According to r²SCAN+rVV10, SiMe3Cl adsorbed on hydroxylated bixbyite In2O3(111), with 3.4 bridging OH per nm² (coverage 0.56 per nm², reacted: split into SiC3H9 (on O) and Cl (on In), 1 Si-Cl bond opened) (remark: not checked against measurements; other products may be lower) has a reaction energy for chemisorption from the gas, with reaction at the surface (negative = exothermic) of -1.96 eV.
At the r²SCAN on r²SCAN+rVV10 geometries level, the reaction Si-CH3 + HF → Si-F + CH4 of one molecule with one Si-CH3 bond in porous OSG low-k dielectric (SiCOH) with Si:CH3 = 3:2 (represented by Si27C18O45H54) (attack on Si bonded to 3 O and 1 C, cleaving one typical 1.84 Å bond to C that carries 3 H and 1 Si, at 110°, 111° and 112° to that bond) (remark: barely checked against measurements; the glass is a bond-switching model; probably about 0.2 eV too low, to judge by coupled cluster on molecules) shows a transition-state energy relative to the gas-phase molecule and pristine glass of 1.51 eV and an activation energy relative to the molecule's lowest-energy state next to the bond of 1.92 eV.
At the r²SCAN+rVV10 level, an unsupported 7-cation-layer (100) slab cleaved from ferroelectric o-Hf0.5Zr0.5O2 (Pca21) (P ∥ c, alternating Hf/Zr planes, unpassivated) (remark: not checked against measurements; the k-mesh can miss a band edge) shows an E_vac − E_CBM(bulk) at the positive polar face of 3.29 eV and an electron affinity (EA) based on the bulk conduction band edge, on the face with negative polarisation charge of 3.54 eV.
According to rev-vdW-DF2//r²SCAN+rVV10, the reaction [C2H3O2]* + Hf(MeCp)2Me(OMe) → Me* + [C2H3O2]Hf(MeCp)2(OMe)* (Hf(MeCp)2Me(OMe) = methoxo(methyl)bis(methylcyclopentadienyl)hafnium) at a full inhibitor layer of acetic acid (bound by AcOH → C2H3O2* + ½ H2; 7.6 per nm²), less one molecule per cell, on clean (0001) surface of ruthenium (1.57 nm² supercell) (remark: not checked against measurements) has a ΔE_rxn (separated reactants → adsorbed products) of -0.86 eV.
According to ωB97M-V//ωB97X-D3(BJ), the gas-phase dissociation (SiMeCl2)2⁺ → CH3SiCl2SiCl2⁺ + CH3 (parent molecule: 1,1,2,2-tetrachloro-1,2-dimethyldisilane) (remark: not checked against measurements) has a ΔE of dissociation at 0 K of 1.97 eV.
At the r²SCAN+rVV10 level, the band of the bend of GeH bonded to three Si (2 modes per cell) at the reacting site after the step GeH4(g) → GeH3* + H* (at neighbouring atoms of two dimers in one row (bare Ge and bare Ge)) on silicon (001) (clean, 2x1 reconstruction) (cell area 2.4 nm²) (remark: the product may have lower forms) shows an intensity-weighted average harmonic wavenumber of 573 1/cm and a harmonic frequency with H replaced by D of 408 1/cm.
At the r²SCAN-D4//ωB97X-D3(BJ) level, the gas-phase ion-pair formation e⁻ + PH2(NEtMe) → PH2⁻ + NEtMe⁺ (rearranged) + e⁻ (remark: not checked against measurements) shows a thermochemical threshold at 0 K of 6.69 eV.
At the RPBE//rev-vdW-DF2 level, the reaction Ni(dmap)* + H* → Ni* + Hdmap* on Ni-terminated δ-Ni2Si(100) (axes b < a < c) (Hdmap: 1-dimethylamino-2-propanol, dmap: 1-dimethylamino-2-propoxide) (remark: the saddle is only one stage's, and another may be higher; DFT didn't follow the whole path) shows an Ea relative to separately adsorbed reactants of 1.32 eV.
At the rev-vdW-DF2 level, the reaction RhO(Cp)* → Rh(Cp)* + O* on Rh(211) (remark: this method missed its lab check; a bond is so stretched that an adsorbate may be little more than its pieces; the barrier may be far too high, as the path may not begin at the reactant's lowest pose) shows an activation energy from the adsorbed reactant of 0.56 eV.
At the r2SCAN meta-GGA level, wurtzite GaN with Y on 33.3% of the cation sites ((0001) film at -3% biaxial strain, one quasi-random Ga32Y16N48 cell) (remark: not checked against measurements) shows a cell parameter a of 3.303 Å and a c-axis lattice parameter of 5.482 Å.
According to LAK on r²SCAN geometries, a Ga atom (neighbours O at 1.81, 1.82 and 1.83 Å; nearest metal Ga at 2.64 Å; 2.44 Å from the defect) at an O vacancy holding one H (charge 0; as H on metal; the missing O was bonded to 1 In and 2 Ga; nearest metals Ga at 1.6 Å, In at 2.1 Å, Ga at 2.4 Å, In at 3.5 Å and Zn at 3.5 Å) in InGaZnO4 in a low-density amorphous state at 5.53 g/cm³ (remark: not checked against measurements; a learned potential made the glass; the isotropic part lacks core polarization; this form is never the stable one in HSE06) has a ⁶⁹Ga isotropic hyperfine coupling constant of 378 MHz, a ⁶⁹Ga hyperfine tensor principal component with the smallest absolute value of 326 MHz, a ⁶⁹Ga hyperfine tensor eigenvalue of second-largest magnitude of 330 MHz and a ⁶⁹Ga hyperfine principal value (largest in magnitude) of 478 MHz.
According to transition-state theory on rev-vdW-DF2//r²SCAN+rVV10, the reaction N-H* + Hf(OtBu)4 → N-Hf(OtBu)3* + tBuOH (Hf(OtBu)4 = tetrakis(tert-butoxo)hafnium) at a full inhibitor layer of butanal (bound by butanal → C4H8O*; 0.9 per nm²) on non-crystalline Si3N4 with 4.3 surface NH2 and 4.3 surface NH per square nanometer (in-plane cell area 1.16 nm², pressure of the gas 10 Pa) (remark: not checked against measurements; an unconfirmed saddle; crowded by its periodic images; its edge-sharing tetrahedra may be unusually reactive; one patch of a glass that a learned potential made; the slab has a lower form; with estimated vibrations) has an Arrhenius activation energy of the surface reaction starting from the adsorbed state at 250 °C of 0.70 eV and a log10 of the rate constant from the adsorbed state in s⁻¹ at 250 °C of 3.2.
According to ωB97M-V//ωB97X-D3(BJ), the gas-phase dissociation SiF3(OPh)⁺ → SiF3 + OPh⁺ (remark: not checked against measurements) has a ΔE of dissociation at 0 K of 4.44 eV.
According to r²SCAN molecular dynamics, one impact of a neutral 5 eV F atom on rearranged form of amorphous SiO2 with F (incident along the normal, aimed at a point 0.1 Å from the highest Si atom, on a line that passes 0.89 Å from F 0.8 Å above the top and 0.10 Å from Si 0.4 Å below the top, slab at 0 K) (remark: not checked against measurements; one trajectory, not a mean; a learned potential made the glass) has a relaxed depth of the F that stays (below the host's highest atom, negative above it) of -1.9 Å, a number of the slab's bonds left broken (between the atoms that remain, after relaxing) of 1 and a number of new bonds in the slab (between the atoms that remain, after relaxing) of 0.00.
According to HSE06 on r²SCAN geometries, a Ga atom (bonded to 4 O; 3.65 Å from the defect) at an O vacancy (charge 0; the missing O was bonded to 1 In, 1 Ga and 2 Zn; nearest metals In at 1.5 Å, Ga at 1.8 Å, Zn at 1.8 Å, Zn at 2.8 Å and Ga at 3.7 Å) in amorphous In-Ga-Zn oxide (In:Ga:Zn = 2:1:1) (remark: such values missed their lab check; a learned potential made the glass) has a ⁷¹Ga NMR quadrupolar coupling parameter C_Q of 14.6 MHz.
According to harmonic transition-state theory on rev-vdW-DF2, the reaction of adsorbed Al(C2H5)3 with adsorbed TiI4 to give adsorbed Al(C2H5)3I and adsorbed TiI3 on Al-terminated γ-TiAl(110) (remark: this method missed its lab check on barriers; only an estimate, as no saddle converged) has a log10(k_rev/s⁻¹) at 300 °C, per site at unit coverages of 1.1.
At the scalar-relativistic Hartree-Fock level, an isolated pair of neutral W and Tl atoms (lowest electronic state found, relative to the separate atoms) (remark: not checked against measurements; lacks spin-orbit coupling, which matters here) shows an energy relative to the separated atoms at R = 1.2 Å of 145.3 eV, an energy relative to the separated atoms at R = 1.3 Å of 98.06 eV, an energy relative to the separated atoms at R = 1.4 Å of 67.13 eV, an energy relative to the separated atoms at R = 1.5 Å of 45.94 eV, an energy relative to the separated atoms at R = 1.6 Å of 31.67 eV and an energy relative to the separated atoms at R = 1.8 Å of 15.15 eV.
At the rev-vdW-DF2 level, the reaction Ti(N(CH3)2)4(g) + 2 SiHCl3(g) → TiSi2(s) + 4 CH3NCH2(g) + 6 HCl(g) (remark: this method missed its lab check, putting depositions too far uphill) shows a reaction energy without zero-point or thermal corrections of 9.38 eV, a ΔG at 200 °C with each gas at 1 bar of 4.00 eV, a ΔG at 300 °C with each gas at 1 bar of 3.02 eV and a ΔG at 400 °C with each gas at 1 bar of 2.04 eV.
At the PBEsol (partly with r²SCAN force constants) + T-matrix and Boltzmann transport level, a substitutional Ti impurity at the Al site in zincblende aluminum monophosphide (+1 charge state, 1 × 10²⁰ defects per cm³, excluding phonon scattering by free carriers) (remark: the same calculation in r2SCAN missed its lab check on dopants that give free carriers; the defect's scattering is probably a little low) shows a lattice contribution to thermal conductivity at room temperature including boundary scattering with Lb = 20 nm of 9.35 W/m·K, a lattice contribution to thermal conductivity at room temperature including boundary scattering with Lb = 100 nm of 18.4 W/m·K and a lattice contribution to thermal conductivity at room temperature including boundary scattering with Lb = 1000 nm of 32.0 W/m·K.
At the r²SCAN+rVV10 level, the reaction Si-N + HF → Si-F + H-N of one molecule with one Si-N bond in amorphous silicon nitride with 20 at.% incorporated H (SiN:H, simulated as Si44N62H26) (in the product state for one representative 1.8 Å Si–N bond, attacked Si initially coordinated by 4 N, leaving N by 3 Si at 113° and 140° to that bond) (remark: the glass is a bond-switching model; the attacked bond doesn't fully break) shows a q_Bader(attacked Si) of 3.12 e, a QTAIM charge of the leaving N atom of -2.00 e, a Bader charge on the F atom of the molecule of -0.88 e and a Bader effective charge of the H atom that undergoes transfer of 0.46 e.
According to rev-vdW-DF2, the reaction cyclo[CH2CH2CH2CHCHCH]* → chd* + H* on Si-terminated tetragonal MoSi2(112) (chd: 1,3-cyclohexadiene) (remark: not checked against measurements) has a reaction energy with each species adsorbed separately of -0.27 eV.
According to r²SCAN+rVV10//rev-vdW-DF2, scission of surface-bound Co(CO)(NO) into surface-bound Co(CO) and NO on Co(0001) (remark: the same calculation in rev-vdW-DF2 missed its lab check; a ligand is bound by another atom than usual) has an activation energy from the adsorbed reactant of 0.36 eV.
At the r²SCAN+rVV10 level, a 6-atom Bi cluster on bare tetragonal W2N(001), of the β-Mo2N type (lowest form found, unreacted with the surface) (remark: this method missed its lab check; a larger cell may hold a lower, longer shape; the program warned about an electronic state; the slab's magnetism may be an artefact; the surface is metastable, as it has a lower form) shows an Eb/n relative to isolated adatoms (positive = attractive) of -0.48 eV, an energy required to detach a single atom from the cluster onto the bare surface as an isolated adatom of -0.33 eV, a cohesive energy per atom of the adsorbed cluster, including its bonding to the surface, vs. free atoms (positive = bound) of 4.10 eV and an E_3 + E_3 − EN (adsorbed clusters, N the total number of atoms) of 0.59 eV.
According to r²SCAN-D4//ωB97X-D3(BJ), the gas-phase ion-pair formation e⁻ + SiHMe3 → SiMe3⁺ + H⁻ + e⁻ (remark: not checked against measurements) has a thermochemical threshold at 0 K of 9.42 eV.
At the r²SCAN on PBEsol geometries level, disorder due to antisite defects in Al2Sc in No. 227 (S_LRO = 0.76, versus 1 for the ordered crystal and 0 for random site occupancy) shows an approx. Sc share of PDOS(EF) of 85 % and an approx. Al share of PDOS(EF) of 15 %.
According to HSE06 hybrid DFT, Pca2₁ HfO2 with 6.25% C on the cation sites (unstressed, disorder represented by a single Hf30C2O64 quasirandom cell) (remark: not checked against measurements) has a mean high-frequency relative permittivity of 4.28.
According to RPBE on r²SCAN geometries, Ti migration by the vacancy mechanism in Ti in P63/mmc (self-diffusion) (remark: not checked against measurements) has an Em (3D) of 0.57 eV.
According to rev-vdW-DF2, the BH2Br/Mo(110) adsorption system (remark: some starts fell apart, so it may be short-lived) has a ΔZPE of adsorption of 0.02 eV, a net QTAIM charge on the adsorbate of -0.75 e, a ΔΦ_ads at an area of 1.12 nm² per adsorbate of -0.16 eV and a highest adsorbate normal-mode frequency (harmonic approximation) of 2007 1/cm.
At the rev-vdW-DF2 level, chlorine atom bound to the bare silver(111) surface (adsorbate surface density 0.87 × 10¹⁸ m⁻²) shows a minimum Cl-Ag distance between adsorbate Cl and surface Ag of 2.64 Å.
At the ωB97X-D3(BJ) level, gaseous TiOI2⁻ (doublet, anion of: diiodooxotitanium) shows a harmonic wave number ν̃ of vibration 1 of 6 in order of increasing energy of 49 1/cm, a harmonic wave number ν̃ of vibration 2 of 6 in order of increasing energy of 102 1/cm, a harmonic wave number ν̃ of vibration 3 of 6 in order of increasing energy of 146 1/cm, a harmonic wave number ν̃ of vibration 4 of 6 in order of increasing energy of 177 1/cm, a harmonic wave number ν̃ of vibration 5 of 6 in order of increasing energy of 313 1/cm and a harmonic wave number ν̃ of vibration 6 of 6 in order of increasing energy of 1033 1/cm.
At the CCSD(T)//ωB97X-D3(BJ) level, gaseous SeF (name: selenium monofluoride) shows an adiabatic electron affinity of 2.24 eV.
According to r²SCAN with a full core hole, the mean spectrum of 8 random O atoms in amorphous mixed oxide of indium, gallium and zinc in the atomic proportions 1:1:4 (quenched sample no. 3, free of defects, convolved with a 1 eV broadening function, energies calibrated on the observed peak of ZnO) (remark: not checked against measurements; a learned potential made the glass) has an absorption cross-section at the only O K-edge peak of 1.04 Mb.